Formula  Space group  Functional  Result
GaIn3As3Sb  Cm  SevenNet-0 (machine-learned potential)  formation energy per atom -0.21 eV/atom
ZnAg2SiS2Se2  C2  DFT-r2SCAN  orientationally averaged effective hole mass (harmonic average) 1.028 m₀; frequency of the highest optical mode at Γ in the computed cell 491.7 cm⁻¹